Calculations on the (01-12) facet of Cu3Se4 [P-3m1] with r2SCAN+rVV10 yield a work function Φ of 5.17 eV.
With DFT (r2SCAN), we obtain for the (11-24) facet of ZrYB4 [P6/mmm] a work function Φ of 3.35 eV.